First-principles data

## cesium–tungsten neutral-atom pair in isolation, lowest-energy state found, with respect to the isolated atoms
scalar-relativistic ωB97M-V results
remark: not checked against measurements
pair potential V(r) at r = 0.9 Å: 503.4 eV
pair potential V(r) at r = 1 Å: 323.0 eV
pair potential V(r) at r = 1.1 Å: 210.7 eV

## gaseous V(CF3)Cl3⁻, triplet, anion of: trichloro(trifluoromethyl)vanadium
ωB97X-D3(BJ) results
ZPE correction: 0.452 eV
lowest harmonic vibrational frequency: 49 cm⁻¹
ω_max (harmonic): 1173 cm⁻¹

## N in place of O at the 180° domain wall on (100) in polar orthorhombic (Pca21) HfO2, with the tetragonal pattern reversed and the polar layers in register, charge -1, defect at (0.25, 0.25, 0.25) of the non-polar parent's cell, 4-fold O site, one defect per 51 Å² of wall
PBEsol on r2SCAN+rVV10 geometries results
remark: not checked against measurements; uncorrected for its images' field, which can attract the wall
trapping energy of the defect at the domain wall, positive if attractive: -0.006 eV
absolute energy difference between the two domains: 0.002 eV

## clean (0001) surface of ruthenium, chlorotrimethylsilane adsorbed, in-plane cell area 1.01 nm², pressure of the gas 10 Pa
transition-state theory on rev-vdW-DF2//r2SCAN+rVV10 results
remark: this method missed its lab check on desorption
log10 of the equilibrium site occupancy (fraction of sites) by the intact molecule at 250 °C, neglecting reactions: -5.8